First-principles data

KNbO₃ in Pm, No. 6
functional: GW (G₀W₀@r2SCAN)
computed widest band gap in the vicinity of the Fermi level: 3.474 eV
computed energy gap between occupied and unoccupied states: 3.474 eV

K4Na2AsBi in P-6m2, Sn substituting for Bi, 1 in 4
functional: r2SCAN0
remark: doubtful
computed widest band gap in the vicinity of the Fermi level: 0.704 eV
computed energy gap between occupied and unoccupied states: 0.704 eV
net spin magnetisation per cell: 1 μB

P₂S₅ in C2/c, No. 15, Cl atom occupying a S lattice site (Cl_S) (site 2 of 3), 1 in 40
functional: DD-r2SCANH
computed widest band gap in the vicinity of the Fermi level: 2.247 eV
computed energy gap between occupied and unoccupied states: 2.247 eV
net spin magnetisation per cell: 1 μB
maximum atom-resolved spin moment: 0.234 μB

diamond (C), substitutional Cl dopant (Cl_C), 1 in 54
functional: hybrid DFT (HSE06)
computed widest band gap in the vicinity of the Fermi level: 2.263 eV
computed energy gap between occupied and unoccupied states: 0.000 eV
experiment: undoped C (diamond, Fd-3m): band gap = 5.4 eV (0 K)